{"formula": "Sc2FeGa4Ge2", "sg": "I4/mmm", "xc": "r2SCAN meta-GGA", "density [g/cm³]": 6.174, "mean distance to the nearest neighbour [Å]": 2.557, "lattice constant a [Å]": 4.044, "lattice constant c [Å]": 18.75, "mean distance from the Ga site to its 11 nearest neighbours [Å]": 2.749}
{"formula": "Zr2TiS4Se2", "sg": "P3m1", "case": "+1% uniaxial strain along [11-20]", "xc": "rev-vdW-DF2", "volume [Å³ per atom]": 22.2}
{"formula": "CaB4O7", "sg": "Cmcm", "xc": "DD-r2SCANH", "theoretical smallest direct gap [eV]": 10.72}
{"formula": "Yb2AgAuIn4", "sg": "Amm2", "case": "+1.5% uniaxial strain parallel to [010]", "xc": "MACE-MPA-0 (machine-learned potential)", "energy relative to the unstrained cell [meV/atom]": 0.819, "uniaxial stress, positive in tension [GPa]": 0.736}
{"formula": "PbZnTe2", "sg": "R3m", "case": "(0001) plane strained biaxially by +2%", "xc": "r2SCAN+D3(BJ)", "mean electron mass [electron masses]": 0.18}
{"formula": "LaRuPbSi", "sg": "P2_1/m", "case": "+2% uniaxial deformation along [010], cell otherwise fixed", "xc": "r2SCAN meta-GGA", "density of states within about 0.2 eV of the Fermi level [states/eV per atom]": 0.381, "energy relative to the unstrained cell [meV/atom]": 4.401, "uniaxial stress, positive in tension [GPa]": 3.132}
{"formula": "LaLuAl2O6", "sg": "P4/mmm", "xc": "r2SCAN meta-GGA", "mean electron mass [electron masses]": 0.51}
{"formula": "Pt4Cd3Al", "sg": "I4/mmm", "xc": "DFT (PBEsol)", "remark": "doubtful", "Poisson's ratio (Hill average)": 0.342, "longitudinal speed of sound in a polycrystal [km/s]": 4.196}